Calculated properties

r2SCAN+rVV10 on rescaled rev-vdW-DF2 geometries predicts that O in place of one W atom 1.5 Å below the W(100) surface (O relaxes off the site) (remark: the same calculation in rev-vdW-DF2 missed its lab check on pure metals; metastable, as a structure with a displaced host atom lies over 1 eV lower) has a substitution energy (O taken from gaseous H2O minus H2, W returned to solid W) of 0.97 eV and a segregation energy (from the like site 4.6 Å deep, negative if this site is favored) of -2.65 eV. DFT-r2SCAN predicts that polar orthorhombic Hf$_{0.5}$Zr$_{0.5}$O$_{2}$ (space group 29) with cation-site Ca at 6.25% and compensating O vacancies on 3.12% of the O sublattice ((111) film, -2% epitaxial strain, one Hf$_{15}$Zr$_{15}$Ca$_{2}$O$_{62}$ SQS supercell) (remark: not checked against measurements) has a lattice constant a of 5.226 Å, a lattice constant b of 5.025 Å and a lattice constant c of 5.094 Å.